Calculated properties

[PBEsol+D3(BJ)] S2Se4Sn3 (#164), P-3m1 order with 17% unlike pairs (remark: doubtful: it includes the strain energy of another functional's geometry): energy relative to the P-3m1 order with 33% unlike pairs = -0.259 meV/atom
[r²SCAN] CuSb3Sn2 (#8), +1% biaxial strain in the (001) plane: volume = 32.0 Å³ per atom
[r²SCAN] Ir2LaZn2 (#139), +3.6% shear strain between [100] and [001]: mean distance to the nearest neighbour = 2.599 Å, shortest distance from Ir to its first shell of neighbours = 2.479 Å, longest distance from Ir to its first shell of neighbours = 2.499 Å
[PET-MAD-S 1.6 (machine-learned potential)] ordered NaGaSe0.5Te1.5 (#42): formation energy = -0.79 eV per atom
[r2SCAN+D3(BJ)] Mo2S2Se4Ti (#156), -3% uniaxial strain along [1-100]: mean transverse strain = 0.627 %
[GGA-PBEsol] K2LaNb5O15 (#127) (remark: without LO-TO splitting): highest zone-center phonon frequency = 910 cm⁻¹
[GGA-PBEsol] CaCd2K2Te4 (#12): mean electron effective mass = 0.19 electron masses
[TASK] C8H6Te2 (#14) (remark: doubtful): hole mass (harmonic mean over directions) = 2.602 m_e
[GGA-PBEsol] Ag6In2SbSn (#187): formation energy = 0.07 eV per atom
[AM05] NiSiV (#194): density of states within about 0.2 eV of the Fermi level = 0.952 states/eV per atom, energy relative to the Pnma structure = 78.64 meV/atom
[LDA] Co3Ni2Pt (#10) (remark: doubtful: it includes the strain energy of another functional's geometry): formation energy = 0.04 eV per atom
[MACE-MPA-0 (machine-learned potential)] NbS6Sn2, two-dimensional (2D) nanosheet: lowest optical phonon at the zone centre (negative if imaginary) = -112.4 cm⁻¹
[PET-OMat-S (machine-learned potential)] Cu2Au2In3Sn (Pmm2): formation energy = -0.09 eV per atom
[HSE] In2O7Ti2 (#12), +2% biaxial strain in the (001) plane: calculated smallest direct gap = 4.691 eV, energy relative to the unstrained cell = 6.431 meV/atom, mean in-plane stress, positive in tension = 4.140 GPa
[rVV10] urea phase IV (CH4N2O) (remark: doubtful): lattice constant a = 3.889 Å, lattice constant b = 7.065 Å
[PET-OMat-S (machine-learned potential)] AgNiTi4 (#123), +1% biaxial strain in the (110) plane: energy relative to the unstrained cell = 1.774 meV/atom, mean in-plane stress, positive in tension = 1.790 GPa